Relaxed structures from a DFT study of Ru(dmbd)(CO)3 adsorbed on Al-terminated RuAl(100) precovered with 22.3 Ru per nm²

They can include metastable forms and reference structures, such as a clean host or a free molecule. Learned potentials proposed many of the starting structures, and made any amorphous part.

A slab (Al72C9H10O3Ru91, net moment 2 μB), relaxed in rev-vdW-DF2 with the first 72 atoms held:
185
Lattice="12.6974 0 0 0 12.6974 0 0 0 30" pbc="T T F"
Al 0 0 6
Al 4.233 0 6
Al 8.465 0 6
Al 2.116 2.116 6
Al 6.349 2.116 6
Al 10.581 2.116 6
Al 0 4.233 6
Al 4.233 4.233 6
Al 8.465 4.233 6
Al 2.116 6.349 6
Al 6.349 6.349 6
Al 10.581 6.349 6
Al 0 8.465 6
Al 4.233 8.465 6
Al 8.465 8.465 6
Al 2.116 10.581 6
Al 6.349 10.581 6
Al 10.581 10.581 6
Ru 2.116 0 7.496
Ru 6.349 0 7.496
Ru 10.581 0 7.496
Ru 0 2.116 7.496
Ru 4.233 2.116 7.496
Ru 8.465 2.116 7.496
Ru 2.116 4.233 7.496
Ru 6.349 4.233 7.496
Ru 10.581 4.233 7.496
Ru 0 6.349 7.496
Ru 4.233 6.349 7.496
Ru 8.465 6.349 7.496
Ru 2.116 8.465 7.496
Ru 6.349 8.465 7.496
Ru 10.581 8.465 7.496
Ru 0 10.581 7.496
Ru 4.233 10.581 7.496
Ru 8.465 10.581 7.496
Al 0 0 8.993
Al 4.233 0 8.993
Al 8.465 0 8.993
Al 2.116 2.116 8.993
Al 6.349 2.116 8.993
Al 10.581 2.116 8.993
Al 0 4.233 8.993
Al 4.233 4.233 8.993
Al 8.465 4.233 8.993
Al 2.116 6.349 8.993
Al 6.349 6.349 8.993
Al 10.581 6.349 8.993
Al 0 8.465 8.993
Al 4.233 8.465 8.993
Al 8.465 8.465 8.993
Al 2.116 10.581 8.993
Al 6.349 10.581 8.993
Al 10.581 10.581 8.993
Ru 2.116 0 10.489
Ru 6.349 0 10.489
Ru 10.581 0 10.489
Ru 0 2.116 10.489
Ru 4.233 2.116 10.489
Ru 8.465 2.116 10.489
Ru 2.116 4.233 10.489
Ru 6.349 4.233 10.489
Ru 10.581 4.233 10.489
Ru 0 6.349 10.489
Ru 4.233 6.349 10.489
Ru 8.465 6.349 10.489
Ru 2.116 8.465 10.489
Ru 6.349 8.465 10.489
Ru 10.581 8.465 10.489
Ru 0 10.581 10.489
Ru 4.233 10.581 10.489
Ru 8.465 10.581 10.489
Al 6.354 2.161 11.937
Al 0.001 4.18 11.937
Al 4.24 4.265 11.949
Al 2.104 2.089 11.95
Al 10.589 2.088 11.951
Al 8.46 4.258 11.951
Al 10.559 6.349 11.954
Al 2.142 6.355 11.957
Al 6.35 6.395 11.98
Al 0.001 8.464 11.969
Al 4.244 8.474 11.985
Al 8.451 8.472 11.986
Al 2.1 10.573 11.981
Al 6.346 10.581 11.969
Al 10.595 10.577 11.992
Al 12.69 12.65 11.981
Al 4.208 12.695 11.952
Al 8.488 12.695 11.957
Ru 6.343 0.065 13.404
Ru 8.482 2.15 13.443
Ru 4.224 2.155 13.424
Ru 2.12 4.199 13.44
Ru 10.581 4.192 13.444
Ru 0.002 6.26 13.404
Ru 12.69 2.04 13.479
Ru 6.354 4.308 13.473
Ru 4.252 6.383 13.525
Ru 8.455 6.375 13.524
Ru 2.134 8.466 13.514
Ru 10.563 8.452 13.507
Ru 4.206 10.596 13.512
Ru 8.474 10.592 13.511
Ru 2.094 12.666 13.508
Ru 10.594 12.676 13.537
Ru 6.346 8.526 13.583
Ru 0.007 10.525 13.591
Al 4.252 0.091 14.82
Al 8.425 0.081 14.825
Al 6.346 2.207 14.799
Al 2.095 6.271 14.816
Al 10.614 6.258 14.824
Al -0.001 8.249 14.789
Al 6.33 10.769 14.825
Al 2.103 2.103 14.871
Al 10.597 2.101 14.919
Al 0 4.115 14.854
Al 8.472 4.249 14.878
Al 4.243 4.252 14.863
Al 6.358 6.436 14.982
Al 4.197 8.506 14.982
Al 8.495 8.492 14.98
Al 2.145 10.592 15.024
Al 10.555 10.561 14.969
Al 0.013 12.633 15.013
Ru 6.325 0.241 16.5
Ru 4.311 2.218 16.48
Ru 8.375 2.196 16.46
Ru 2.124 4.165 16.468
Ru 10.619 4.184 16.486
Ru 6.339 4.266 16.55
Ru 0.018 6.126 16.488
Ru 0.011 9.988 16.518
Ru 10.329 0.117 16.609
Ru 2.302 0.218 16.553
Ru 0.004 2.075 16.626
Ru 4.059 6.24 16.58
Ru 8.665 6.214 16.587
Ru 1.95 8.11 16.6
Ru 10.757 8.092 16.603
Ru 6.33 8.982 16.562
Ru 8.259 10.935 16.604
Ru 4.377 10.956 16.623
Ru 6.368 6.644 17.544
Ru 10.517 10.444 17.527
Ru 4.162 8.602 17.608
Ru 8.521 8.585 17.576
Ru 12.622 12.237 17.565
Ru 2.146 10.434 17.654
Ru 8.275 0.276 18.142
Ru 6.344 2.241 18.071
Ru 10.4 2.156 18.116
Ru 0.017 4.121 18.143
Ru 4.13 4.218 18.068
Ru 8.517 4.175 18.098
Ru 2.007 6.069 18.126
Ru 10.727 6.082 18.141
Ru 4.359 0.293 18.191
Ru 2.385 2.292 18.183
Ru 0.002 7.969 18.202
Ru 6.336 11.049 18.195
C 1.613 0.274 18.596
Ru 0.082 1.658 19.216
O 2.423 12.156 19.245
C 10.788 1.507 19.924
C 8.815 4.023 19.947
H 0.726 4.636 19.894
C 3.418 4.115 20.064
C 2.761 2.791 20.29
C 0.307 3.619 20.286
H 2.764 4.987 20.281
H 4.69 1.826 20.479
H 4.366 4.223 20.622
C 1.333 2.676 20.705
H 3.334 0.779 20.975
O 10.443 1.152 21.001
C 3.703 1.812 20.978
H 12.166 3.798 20.965
O 8.954 3.995 21.102
H 1.343 0.803 21.848
C 1.017 1.849 21.942
H 3.872 2.113 22.028
H 12.642 1.857 22.172
H 1.554 2.273 22.811

A slab (Al72C9H10O3Ru91, net moment 2.1 μB), relaxed in rev-vdW-DF2 with the first 72 atoms held:
185
Lattice="12.6974 0 0 0 12.6974 0 0 0 30" pbc="T T F"
Al 0 0 6
Al 4.233 0 6
Al 8.465 0 6
Al 2.116 2.116 6
Al 6.349 2.116 6
Al 10.581 2.116 6
Al 0 4.233 6
Al 4.233 4.233 6
Al 8.465 4.233 6
Al 2.116 6.349 6
Al 6.349 6.349 6
Al 10.581 6.349 6
Al 0 8.465 6
Al 4.233 8.465 6
Al 8.465 8.465 6
Al 2.116 10.581 6
Al 6.349 10.581 6
Al 10.581 10.581 6
Ru 2.116 0 7.496
Ru 6.349 0 7.496
Ru 10.581 0 7.496
Ru 0 2.116 7.496
Ru 4.233 2.116 7.496
Ru 8.465 2.116 7.496
Ru 2.116 4.233 7.496
Ru 6.349 4.233 7.496
Ru 10.581 4.233 7.496
Ru 0 6.349 7.496
Ru 4.233 6.349 7.496
Ru 8.465 6.349 7.496
Ru 2.116 8.465 7.496
Ru 6.349 8.465 7.496
Ru 10.581 8.465 7.496
Ru 0 10.581 7.496
Ru 4.233 10.581 7.496
Ru 8.465 10.581 7.496
Al 0 0 8.993
Al 4.233 0 8.993
Al 8.465 0 8.993
Al 2.116 2.116 8.993
Al 6.349 2.116 8.993
Al 10.581 2.116 8.993
Al 0 4.233 8.993
Al 4.233 4.233 8.993
Al 8.465 4.233 8.993
Al 2.116 6.349 8.993
Al 6.349 6.349 8.993
Al 10.581 6.349 8.993
Al 0 8.465 8.993
Al 4.233 8.465 8.993
Al 8.465 8.465 8.993
Al 2.116 10.581 8.993
Al 6.349 10.581 8.993
Al 10.581 10.581 8.993
Ru 2.116 0 10.489
Ru 6.349 0 10.489
Ru 10.581 0 10.489
Ru 0 2.116 10.489
Ru 4.233 2.116 10.489
Ru 8.465 2.116 10.489
Ru 2.116 4.233 10.489
Ru 6.349 4.233 10.489
Ru 10.581 4.233 10.489
Ru 0 6.349 10.489
Ru 4.233 6.349 10.489
Ru 8.465 6.349 10.489
Ru 2.116 8.465 10.489
Ru 6.349 8.465 10.489
Ru 10.581 8.465 10.489
Ru 0 10.581 10.489
Ru 4.233 10.581 10.489
Ru 8.465 10.581 10.489
Al 4.205 0.02 11.946
Al 0.019 4.209 11.948
Al 2.145 6.372 11.946
Al 2.116 2.117 11.957
Al 6.367 2.136 11.95
Al 10.601 2.083 11.972
Al 8.483 4.227 11.967
Al 4.273 4.259 11.957
Al 10.567 6.331 11.956
Al 6.363 6.352 11.977
Al 8.445 8.439 11.973
Al 4.231 8.473 11.96
Al 12.679 8.487 11.955
Al 2.073 10.607 11.963
Al 6.329 10.565 11.954
Al 10.568 10.574 11.975
Al 8.477 12.679 11.961
Al 12.685 12.69 11.984
Ru 6.319 0.005 13.42
Ru 2.181 4.26 13.439
Ru 0.02 6.343 13.407
Ru 2.085 0.032 13.521
Ru 0.021 2.093 13.522
Ru 8.502 2.088 13.479
Ru 4.258 2.157 13.453
Ru 10.628 4.177 13.474
Ru 6.407 4.251 13.515
Ru 8.472 6.318 13.536
Ru 4.272 6.386 13.504
Ru 10.54 8.432 13.484
Ru 2.088 8.518 13.463
Ru 6.33 8.457 13.528
Ru 8.416 10.531 13.487
Ru 4.164 10.623 13.454
Ru 12.648 10.591 13.547
Ru 10.578 12.657 13.546
Al 4.212 0.055 14.847
Al 6.377 2.108 14.822
Al 0.115 4.243 14.812
Al 10.643 6.28 14.817
Al 2.121 6.39 14.805
Al 12.654 8.421 14.827
Al 6.231 10.619 14.823
Al 8.392 12.641 14.817
Al 2.193 2.195 14.869
Al 8.581 4.137 14.913
Al 4.323 4.291 14.902
Al 4.167 8.574 14.856
Al 10.453 10.469 14.919
Al 12.676 0.004 15.005
Al 10.618 2.057 14.952
Al 6.398 6.354 14.988
Al 8.428 8.416 14.972
Al 2.048 10.667 14.952
Ru 0.057 6.31 16.435
Ru 6.249 0.039 16.48
Ru 8.357 1.864 16.547
Ru 4.364 2.192 16.513
Ru 2.262 4.348 16.458
Ru 10.892 4.257 16.495
Ru 4.131 6.596 16.476
Ru 2.017 8.52 16.453
Ru 2.293 0.304 16.635
Ru 0.306 2.362 16.631
Ru 6.605 4.053 16.595
Ru 8.784 6.061 16.642
Ru 10.686 8.142 16.597
Ru 6.023 8.736 16.646
Ru 12.41 10.327 16.598
Ru 4.149 10.742 16.611
Ru 8.099 10.664 16.551
Ru 10.255 12.415 16.612
Ru 12.632 0.007 17.519
Ru 10.708 1.956 17.549
Ru 6.433 6.414 17.536
Ru 8.323 8.332 17.546
Ru 1.878 10.747 17.713
Ru 8.802 3.92 17.947
Ru 4.438 4.388 17.916
Ru 10.222 10.256 17.893
Ru 2.137 6.485 17.967
Ru 4.336 0.193 18.137
Ru 6.385 1.998 18.105
Ru 2.419 2.421 18.147
Ru 0.019 8.286 18.09
Ru 3.932 8.613 18.138
Ru 0.256 4.44 18.157
Ru 10.907 6.104 18.206
Ru 6.121 10.828 18.177
Ru 8.143 12.572 18.172
C 2.966 6.664 19.777
Ru 2.493 4.699 19.944
C 4.559 4.508 19.953
C 12.061 4.907 20.041
C 2.745 2.633 20.139
H 11.168 5.654 20.082
O 3.644 7.604 20.174
H 11.629 3.933 20.311
H 0.274 7.482 20.3
O 5.423 4.452 20.758
C 0.458 5.396 20.895
O 3.062 1.849 20.972
C 0.421 6.867 21.22
H 0.177 2.573 21.3
C 1.201 4.47 21.723
H 1.313 7.239 21.735
H 12.24 7.055 21.863
C 0.602 3.147 22.135
C 2.504 4.862 22.146
H 2.757 5.899 22.366
H 1.347 2.517 22.632
H 3.099 4.122 22.684
H 12.485 3.35 22.85

A slab (Al72C9H10O3Ru91, net moment 3.6 μB), relaxed in rev-vdW-DF2 with the first 72 atoms held:
185
Lattice="12.6974 0 0 0 12.6974 0 0 0 30" pbc="T T F"
Al 0 0 6
Al 4.233 0 6
Al 8.465 0 6
Al 2.116 2.116 6
Al 6.349 2.116 6
Al 10.581 2.116 6
Al 0 4.233 6
Al 4.233 4.233 6
Al 8.465 4.233 6
Al 2.116 6.349 6
Al 6.349 6.349 6
Al 10.581 6.349 6
Al 0 8.465 6
Al 4.233 8.465 6
Al 8.465 8.465 6
Al 2.116 10.581 6
Al 6.349 10.581 6
Al 10.581 10.581 6
Ru 2.116 0 7.496
Ru 6.349 0 7.496
Ru 10.581 0 7.496
Ru 0 2.116 7.496
Ru 4.233 2.116 7.496
Ru 8.465 2.116 7.496
Ru 2.116 4.233 7.496
Ru 6.349 4.233 7.496
Ru 10.581 4.233 7.496
Ru 0 6.349 7.496
Ru 4.233 6.349 7.496
Ru 8.465 6.349 7.496
Ru 2.116 8.465 7.496
Ru 6.349 8.465 7.496
Ru 10.581 8.465 7.496
Ru 0 10.581 7.496
Ru 4.233 10.581 7.496
Ru 8.465 10.581 7.496
Al 0 0 8.993
Al 4.233 0 8.993
Al 8.465 0 8.993
Al 2.116 2.116 8.993
Al 6.349 2.116 8.993
Al 10.581 2.116 8.993
Al 0 4.233 8.993
Al 4.233 4.233 8.993
Al 8.465 4.233 8.993
Al 2.116 6.349 8.993
Al 6.349 6.349 8.993
Al 10.581 6.349 8.993
Al 0 8.465 8.993
Al 4.233 8.465 8.993
Al 8.465 8.465 8.993
Al 2.116 10.581 8.993
Al 6.349 10.581 8.993
Al 10.581 10.581 8.993
Ru 2.116 0 10.489
Ru 6.349 0 10.489
Ru 10.581 0 10.489
Ru 0 2.116 10.489
Ru 4.233 2.116 10.489
Ru 8.465 2.116 10.489
Ru 2.116 4.233 10.489
Ru 6.349 4.233 10.489
Ru 10.581 4.233 10.489
Ru 0 6.349 10.489
Ru 4.233 6.349 10.489
Ru 8.465 6.349 10.489
Ru 2.116 8.465 10.489
Ru 6.349 8.465 10.489
Ru 10.581 8.465 10.489
Ru 0 10.581 10.489
Ru 4.233 10.581 10.489
Ru 8.465 10.581 10.489
Al 2.113 2.089 11.948
Al 6.352 2.161 11.941
Al 0.002 4.193 11.939
Al 10.591 2.09 11.951
Al 4.245 4.262 11.955
Al 8.46 4.255 11.955
Al 10.557 6.347 11.956
Al 2.141 6.354 11.957
Al 6.351 6.391 11.984
Al 4.239 8.473 11.983
Al 8.445 8.464 11.986
Al 12.696 8.47 11.967
Al 2.101 10.572 11.977
Al 6.342 10.582 11.967
Al 10.592 10.57 11.979
Al 0 12.659 11.969
Al 4.212 12.694 11.955
Al 8.485 12.694 11.953
Ru 6.347 0.07 13.41
Ru 4.233 2.148 13.44
Ru 8.476 2.141 13.447
Ru 2.128 4.192 13.44
Ru 10.579 4.194 13.446
Ru 12.696 6.292 13.405
Ru 0.009 2.05 13.477
Ru 6.357 4.303 13.489
Ru 4.256 6.385 13.527
Ru 8.451 6.365 13.538
Ru 10.553 8.449 13.504
Ru 2.126 8.466 13.518
Ru 4.207 10.59 13.501
Ru 8.463 10.584 13.495
Ru 2.097 12.666 13.505
Ru 10.603 12.664 13.505
Ru 6.333 8.517 13.583
Ru 0.004 10.54 13.568
Al 4.234 0.084 14.833
Al 8.456 0.058 14.819
Al 6.364 2.209 14.835
Al 0.004 4.149 14.817
Al 2.096 6.268 14.795
Al 10.615 6.263 14.825
Al 12.676 8.315 14.813
Al 6.333 10.755 14.822
Al 2.124 2.079 14.889
Al 10.601 2.082 14.872
Al 4.249 4.249 14.875
Al 8.474 4.223 14.893
Al 10.515 10.55 14.95
Al 6.354 6.437 14.996
Al 4.186 8.519 15.01
Al 8.464 8.491 14.976
Al 2.172 10.584 15.024
Al 0.015 12.631 14.989
Ru 6.389 0.226 16.471
Ru 8.512 2.141 16.509
Ru 4.273 2.204 16.476
Ru 10.674 4.128 16.535
Ru 2.093 4.194 16.454
Ru 0.009 6.121 16.503
Ru 1.92 8.126 16.521
Ru 12.602 10.217 16.47
Ru 2.245 0.129 16.648
Ru 10.454 0.056 16.587
Ru 0.011 2.047 16.567
Ru 6.343 4.273 16.601
Ru 4.048 6.231 16.596
Ru 8.698 6.18 16.61
Ru 10.751 8.139 16.583
Ru 6.28 8.984 16.602
Ru 8.292 10.896 16.584
Ru 4.398 11.016 16.589
Ru 6.385 6.649 17.539
Ru 8.493 8.533 17.553
Ru 4.087 8.571 17.676
Ru 2.078 10.345 17.667
Ru 10.466 10.411 17.68
Ru 12.675 12.509 17.886
Ru 6.407 2.242 18.037
Ru 8.592 4.134 18.044
Ru 8.319 0.196 18.13
Ru 10.576 2.116 18.054
Ru 2.196 2.256 18.07
Ru 0.053 4.105 18.117
Ru 4.085 4.146 18.076
Ru 1.979 6.125 18.104
Ru 10.755 6.096 18.136
Ru 12.694 8.099 18.136
Ru 4.462 0.35 18.245
Ru 6.404 11.103 18.261
C 3.789 11.052 18.646
O 4.65 10.234 19.247
Ru 2.248 12.345 19.537
H 4.679 1.369 19.842
H 0.828 4.306 19.899
C 0.206 12.667 19.867
C 2.396 2.759 20.137
C 3.501 3.781 20.078
C 3.898 0.731 20.442
H 0.215 2.624 20.443
C 1.043 3.344 20.5
H 3.188 4.767 20.47
H 4.437 3.46 20.566
O 12.193 0.193 20.795
C 2.719 1.464 20.83
C 2.094 11.146 20.965
H 4.42 0.136 21.198
H 1.028 3.787 21.516
O 2.019 10.369 21.82
H 1.137 1.296 22.319
C 2.233 1.336 22.257
H 2.634 0.432 22.733
H 2.571 2.212 22.84

A slab (Al72C9H10O3Ru91, net moment 3.7 μB), relaxed in rev-vdW-DF2 with the first 72 atoms held:
185
Lattice="12.6974 0 0 0 12.6974 0 0 0 30" pbc="T T F"
Al 0 0 6
Al 4.233 0 6
Al 8.465 0 6
Al 2.116 2.116 6
Al 6.349 2.116 6
Al 10.581 2.116 6
Al 0 4.233 6
Al 4.233 4.233 6
Al 8.465 4.233 6
Al 2.116 6.349 6
Al 6.349 6.349 6
Al 10.581 6.349 6
Al 0 8.465 6
Al 4.233 8.465 6
Al 8.465 8.465 6
Al 2.116 10.581 6
Al 6.349 10.581 6
Al 10.581 10.581 6
Ru 2.116 0 7.496
Ru 6.349 0 7.496
Ru 10.581 0 7.496
Ru 0 2.116 7.496
Ru 4.233 2.116 7.496
Ru 8.465 2.116 7.496
Ru 2.116 4.233 7.496
Ru 6.349 4.233 7.496
Ru 10.581 4.233 7.496
Ru 0 6.349 7.496
Ru 4.233 6.349 7.496
Ru 8.465 6.349 7.496
Ru 2.116 8.465 7.496
Ru 6.349 8.465 7.496
Ru 10.581 8.465 7.496
Ru 0 10.581 7.496
Ru 4.233 10.581 7.496
Ru 8.465 10.581 7.496
Al 0 0 8.993
Al 4.233 0 8.993
Al 8.465 0 8.993
Al 2.116 2.116 8.993
Al 6.349 2.116 8.993
Al 10.581 2.116 8.993
Al 0 4.233 8.993
Al 4.233 4.233 8.993
Al 8.465 4.233 8.993
Al 2.116 6.349 8.993
Al 6.349 6.349 8.993
Al 10.581 6.349 8.993
Al 0 8.465 8.993
Al 4.233 8.465 8.993
Al 8.465 8.465 8.993
Al 2.116 10.581 8.993
Al 6.349 10.581 8.993
Al 10.581 10.581 8.993
Ru 2.116 0 10.489
Ru 6.349 0 10.489
Ru 10.581 0 10.489
Ru 0 2.116 10.489
Ru 4.233 2.116 10.489
Ru 8.465 2.116 10.489
Ru 2.116 4.233 10.489
Ru 6.349 4.233 10.489
Ru 10.581 4.233 10.489
Ru 0 6.349 10.489
Ru 4.233 6.349 10.489
Ru 8.465 6.349 10.489
Ru 2.116 8.465 10.489
Ru 6.349 8.465 10.489
Ru 10.581 8.465 10.489
Ru 0 10.581 10.489
Ru 4.233 10.581 10.489
Ru 8.465 10.581 10.489
Al 10.555 6.325 11.945
Al 12.68 8.491 11.947
Al 6.328 10.557 11.947
Al 8.489 12.68 11.948
Al 0.009 0.006 11.988
Al 4.215 0.023 11.954
Al 2.129 2.125 11.976
Al 6.367 2.136 11.954
Al 10.62 2.091 11.966
Al 0.021 4.213 11.953
Al 8.469 4.225 11.963
Al 4.261 4.257 11.977
Al 6.335 6.338 11.982
Al 2.135 6.371 11.956
Al 8.43 8.438 11.959
Al 4.217 8.465 11.966
Al 2.086 10.614 11.965
Al 10.58 10.581 11.961
Ru 12.684 6.36 13.403
Ru 10.526 8.429 13.44
Ru 6.357 12.694 13.408
Ru 2.119 0.038 13.542
Ru 0.044 2.115 13.541
Ru 8.526 2.092 13.459
Ru 4.283 2.158 13.491
Ru 6.383 4.231 13.543
Ru 10.617 4.185 13.47
Ru 2.167 4.275 13.478
Ru 8.436 6.305 13.506
Ru 4.231 6.377 13.546
Ru 6.301 8.436 13.509
Ru 2.069 8.524 13.48
Ru 8.43 10.536 13.457
Ru 4.173 10.612 13.462
Ru 12.676 10.598 13.524
Ru 10.604 12.674 13.522
Al 4.294 0.039 14.839
Al 6.458 2.06 14.839
Al 0.07 4.296 14.819
Al 10.585 6.302 14.814
Al 2.044 6.431 14.827
Al 12.6 8.436 14.832
Al 6.258 10.588 14.793
Al 8.452 12.669 14.808
Al 2.241 2.227 14.898
Al 8.56 4.134 14.901
Al 8.396 8.373 14.914
Al 4.122 8.568 14.893
Al 10.507 10.481 14.855
Al 0.014 0.006 14.982
Al 10.637 2.061 14.96
Al 4.281 4.274 14.969
Al 6.339 6.33 14.99
Al 2.071 10.65 14.973
Ru 8.267 10.564 16.354
Ru 4.561 2.038 16.55
Ru 10.791 4.264 16.458
Ru 12.614 6.38 16.534
Ru 10.496 8.268 16.484
Ru 1.817 8.459 16.545
Ru 6.413 12.625 16.518
Ru 2.403 0.293 16.609
Ru 8.477 1.829 16.647
Ru 0.321 2.393 16.584
Ru 6.669 3.935 16.647
Ru 2.028 4.544 16.572
Ru 8.641 6.095 16.589
Ru 3.938 6.639 16.601
Ru 6.081 8.628 16.568
Ru 12.418 10.368 16.58
Ru 4.323 10.784 16.582
Ru 10.378 12.411 16.574
Ru 0.031 0.028 17.488
Ru 6.269 6.277 17.516
Ru 10.809 1.953 17.605
Ru 4.38 4.382 17.557
Ru 1.974 10.753 17.604
Ru 8.297 8.457 17.837
Ru 2.463 2.445 17.938
Ru 8.831 4.008 18.021
Ru 3.914 8.713 17.995
Ru 10.204 10.303 17.991
Ru 6.38 10.629 18.122
Ru 4.458 0.123 18.152
Ru 6.502 1.866 18.183
Ru 0.063 4.404 18.162
Ru 10.61 6.159 18.177
Ru 1.897 6.558 18.158
Ru 12.452 8.35 18.179
Ru 8.358 12.349 18.169
C 8.764 9.741 19.378
H 11.817 3.756 19.782
O 7.914 10.619 19.811
C 9.225 4.298 20.049
Ru 10.231 8.393 19.968
C 10.326 5.309 20.213
C 12.332 8.231 20.169
H 8.032 6.817 20.262
H 9.494 3.292 20.416
H 12.524 5.372 20.445
H 8.26 4.612 20.474
C 11.676 4.662 20.468
C 8.769 7.142 21.002
C 10.006 6.459 21.126
O 0.396 8.118 21.072
H 11.733 4.151 21.448
C 10.39 9.459 21.494
H 8.342 7.631 21.881
H 11.786 6.532 22.41
O 10.476 10.142 22.424
C 10.693 6.461 22.476
H 10.448 5.522 23.006
H 10.337 7.296 23.094
